the study of adsorption in HSE06 (starting from r2SCAN's structures) gives the (221) surface of Ag5In3 (C2/c) an adsorption energy of S by HSE06 of -0.489 eV.

DFT-HSE06 gives tetragonal Cu3BiSe4 (I-42m, #121) a theoretical band gap of 0.00 eV.

DFT-r2SCAN gives neutral Vac_Tl in hexagonal Tl4Ho5 (P63/mcm, #193) (remark: 4f moments left out) a change of the net moment by a vacancy of -0.23 μB.

RPBE gives a (11-20) slab of rhombohedral Cd4HgS5 (R3m, #160) (remark: relaxed again to a volume 9% larger than its try's) an adsorption energy of H by RPBE of 0.54 eV.

DFT-r2SCAN gives tetragonal GaZrRh2 (I4/mmm, #139) a shear modulus of 75 GPa and a Young's modulus of 200 GPa.

DFT-r2SCAN gives tetragonal Al24AgTi7 (P4/mmm, #123) a shear modulus of 86 GPa and a Young's modulus of 205 GPa.

DFT-r2SCAN predicts that orthorhombic NiYGe3 (Cmmm, #65) has a shear modulus of 69 GPa and a Young's modulus of 170 GPa.

r2SCAN+rVV10, averaged at 300 K predicts that hexagonal LiCl (P63mc, #186) has a mean hole mass of 2.12 mₑ.

DFT-HSE06 predicts that rhombohedral ScBi3O6 (R-3, #148) has a theoretical least direct gap of 3.62 eV and a theoretical band gap with spin-orbit coupling of 3.22 eV.

r2SCAN+rVV10 gives hexagonal Mo3NaSe3 (P63/m, #176) a volume of 20.7 Å³ per atom.

RPA, on RPBE's structures predicts that a (011) slab of orthorhombic Ti2HfN2 (Immm, #71) has an adsorption energy of CO in the RPA of -2.10 eV.

DFT-PBEsol predicts that CoNi3Si4 (Pm) has a volume of 11.7 Å³ per atom.

DFT-r2SCAN predicts that rhombohedral AuPt8Ac3 (R3m, #160) has an elongation of the equilibrium shape of 1, a flatness of the equilibrium shape of 1.121, a share of the equilibrium shape on its main form of face of 23 %, a mean surface energy of the equilibrium shape of 1.24 J/m², a formation energy of a 5 nm particle of -0.770 eV per atom and a sphericity of the equilibrium shape of 0.96.

DFT-r2SCAN gives a (100) slab of orthorhombic Ce3B2N4 (Immm, #71) a work function of 2.89 eV.

r2SCANh predicts that NaBeSb (P63/mmc) has a theoretical least direct gap of 2.36 eV, a theoretical band gap with spin-orbit coupling of 1.43 eV, a density of 3.69 g/cm³ and an energy above competing phases of -8 meV/atom. Experimentally, it has a density of 3.71 g/cm³ (Ni2In type, directly measured density).

DFT-r2SCAN predicts that trigonal CdMgO2 (P3m1, #156) has a density-of-states mass of the electrons of 0.26 mₑ, a density-of-states mass of the holes of 5.43 mₑ, an electron mass in the lightest direction of 0.26 mₑ, an electron mass in the heaviest direction of 0.27 mₑ, a distance from the electrons' edge to the other spin's of 0.00 eV and a holes' least distance to the next band, among the states near their edge of 0.00 eV.

DFT-r2SCAN gives a neutral N vacancy in Sc5HfN6 (C2/m) (N-rich) a defect formation energy of 4.50 eV.

DFT-r2SCAN predicts that trigonal AgSbTeO6 (P-31c, #163) has a shear modulus of 28 GPa and a Young's modulus of 77 GPa.

r2SCAN+rVV10 gives monoclinic SbO5P (C2/c, #15) a theoretical least direct gap of 3.77 eV.

DFT-HSE06 predicts that MgZn2S3 (Imm2) has a theoretical least direct gap of 3.64 eV, a density of 3.33 g/cm³ and an energy above competing phases of 15 meV/atom.

derived from HSE06, and from the study of doping limits (r2SCAN, against HSE06's band edges) predicts that double perovskite AlSr2SbO6 has a span between the two doping limits of 2.57 eV.

DFT-r2SCAN gives the (100) surface of Mn11Ge8 (Pnma) a surface energy of 1.24 J/m².

DFT-r2SCAN gives gadolinium aluminum garnet (Al5Gd3O12) a density of 5.98 g/cm³, an energy above competing phases of -7 meV/atom and a cohesive energy of 6.72 eV/atom. As measured, it has a density of 5.97 g/cm³ (garnet, theoretical (X-ray) density).

DFT-r2SCAN gives a (101) slab of tetragonal TiBa2Si2O8 (P4bm, #100) (remark: may be polar) a surface energy of 1.22 J/m².